Calculated properties

## trigonal LaMgNi2Ga2 (P-3m1)
PET-OMat-S (machine-learned potential) results
remark: without LO-TO splitting
highest optical phonon frequency at Γ: 293 1/cm

## rhombohedral ZnAlAsS (R3m), (10-10) plane strained biaxially by +3%
DFT-r2SCAN results
lowest Γ-point phonon frequency excluding acoustic modes (imaginary reported as negative): 76.80 1/cm
direction-averaged optical dielectric constant: 6.856
n_avg (long-wavelength limit, mean over directions): 2.618

## rhombohedral Mg5Ga (R32)
LAK results
average volume per atom: 21 Å³/atom

## cubic Nb6ReAl (Pm-3)
WC results
remark: doubtful: it includes the strain energy of another functional's geometry
formation enthalpy: -0.2 eV per atom

## MgZrIrTl (F-43m)
TM results
average volume per atom: 18 Å³/atom

## tetragonal Hf2Si (I4/mcm), +2% uniaxial strain parallel to [110]
DFT-r2SCAN results
lattice parameter a: 6.609 Å
c: 5.150 Å
mass density: 11.37 g cm⁻³
average nearest-neighbor distance: 2.730 Å
shortest center-to-vertex distance in the Si coordination polyhedron: 2.575 Å
maximum first-shell bond length around silicon: 2.824 Å
expt.: unstrained Hf2Si (C16, I4/mcm): density = 11.7 g/cm³ (X-ray density); unstrained Hf2Si (tetragonal, I4/mcm): a = 6.48, c = 5.21 Å

## AgGaSeTe (I212121)
PET-OMAD-S (machine-learned potential) results
lowest Γ-point phonon frequency excluding acoustic modes (imaginary reported as negative): 19.23 1/cm

## trigonal MgHg2Zn3S6 (P3m1)
optPBE-vdW results
electron effective mass: 0.12 m_e

## tetragonal TiNb2N (P4/nmm)
DFT-r2SCAN results
electronic DOS in a window of about ±0.2 eV centered on the Fermi energy: 0.696 states/eV per atom

## tetragonal K5AgO2Te (P4/mmm)
AK13 results
remark: doubtful
electron effective mass: 1.44 m_e

## trigonal Cd3SSeTe (P3m1)
DFT-PBEsol results
lattice parameter a: 4.330 Å
c: 10.65 Å
mass density: 5.529 g cm⁻³
average nearest-neighbor distance: 2.609 Å

## orthorhombic ordered GaP0.25As0.25Sb0.5 (Pmm2)
DFT-HSE06 results
remark: without LO-TO splitting
highest optical phonon frequency at Γ: 332 1/cm

## YTiBr6 (R3)
HSE06+D3(BJ) results
net spin moment: 0.1 μB per atom

## BaCdBO3F (P-6)
SevenNet-l3i5 (machine-learned potential) results
formation enthalpy: -2.5 eV per atom

## tetragonal Y3Au2Ga (P4/mmm), +0.75% uniaxial strain parallel to [100]
DFT-HSE06 results
lowest Γ-point phonon frequency excluding acoustic modes (imaginary reported as negative): 47.35 1/cm

## monoclinic CaMg3Se4 (Cm)
DFT-PBEsol results
formation enthalpy: -1.3 eV per atom

## Ga3Al2As4Sb (R3m)
DFT-PBEsol results
lowest Γ-point phonon frequency excluding acoustic modes (imaginary reported as negative): 40.70 1/cm
average κL at room temperature: 20.98 W/(m K)
κph(300 K) perpendicular to the c axis: 23.63 W/(m K)
phonon thermal conductivity along the c-axis at room temperature: 15.67 W/(m K)
average κL at room temperature (isotopically pure): 21.28 W/(m K)

## hexagonal LaIr3Ge2 (P6/mmm)
optB88-vdW results
formation enthalpy: -0.7 eV per atom

## orthorhombic Ti4TaV3Mn2 (Amm2), +1% uniaxial strain parallel to [100]
DFT-PBEsol results
calculated bandgap: 0.0 eV

## Sc6N3S2O (C2/m)
HSE12s+SOC results
average volume per atom: 13 Å³/atom

## FrNiH (Cmcm)
DFT-r2SCAN results
remark: without LO-TO splitting
highest optical phonon frequency at Γ: 1494 1/cm

## cubic Y3AlO (Pm-3m)
HISS results
compression modulus: 91 GPa

## monoclinic CaZnSn (C2/m)
DFT-PBEsol results
formation enthalpy: -0.5 eV per atom

## tetragonal RuIrGe2 (P4/mmm), with the lattice vectors of RuNiGe2
DFT-r2SCAN results
basal-plane ρλ: 8.155 10⁻¹⁶ Ω m²
ρλ along the c-axis: 9.544 10⁻¹⁶ Ω m²